| crystal | symmetry | case | method | surface formation energy [J m⁻²] |
|---|---|---|---|---|
| La5Co2 | C2/c | (110) slab, outermost layer La, subsurface Co | r2SCAN | 0.80 |
| Zr2CO | C2/c | (110) surface, ending in ZrO over O | r2SCAN | 1.64 |